Computed values

Q: What does HSE06 ΔSCF on r²SCAN+rVV10 geometries give for a C atom (in CH3; bonded to 3 H, and to Si of the surface) of reacted AlMe2Cl (split into CH3AlClF (with F from the slab, on F) and CH3 (on Si)) on F/Si(100)-(2×1) (1 ML, one F per dimer atom) (0.85 nm⁻² coverage) (remark: its lab check passed, but had no case like this; other products may be lower)?
A: The C 1s XPS binding energy referred to the vacuum level of the surface before adsorption and calibrated to a single measured peak is 290.02 eV.

Task: estimate the PBEsol ΔSCF on r²SCAN+rVV10 geometries result for a C atom (in C5H5; bonded to H and 2 C, and to W of the surface; C-C 1.47 to 1.49 Å, C-surface W 2.14 Å; one of 2 alike) of the adsorbed product of the step RuCp2 → Ru(C5H5)* + C5H5* on adsorbate-free W(110) (0.88 nm⁻² coverage) (remark: its lab check passed, but had no case like this; the product may have lower forms).
Answer: C 1s binding energy (referenced to the Fermi level, calibrated to one measured line) 283.79 eV

Task: estimate the PBEsol ΔSCF on r²SCAN+rVV10 geometries result for a C atom (bonded to H and 2 C; one of 5 alike) of intact adsorbed aniline on clean α-Al₂O₃(0001) surface (0.73 nm⁻² coverage).
Answer: C 1s XPS binding energy referred to the vacuum level of the surface before adsorption and calibrated to a single measured peak 290.76 eV

Q: What does RPBE ΔSCF on r²SCAN+rVV10 geometries give for a C atom (in C4H12N2Si; bonded to 3 H and N; C-N 1.48 Å; one of 2 alike) of reacted SiH2(NMe2)2 (split into C4H12N2Si (on O and Ru) and 2 × H (on Ru)) on Ru(0001), with a quarter layer of O in hcp hollows (2×2) (coverage 0.99 per nm²) (remark: its lab check passed, but had no case like this; other products may be lower)?
A: The C 1s binding energy (referenced to the Fermi level, calibrated to one measured line) is 285.15 eV.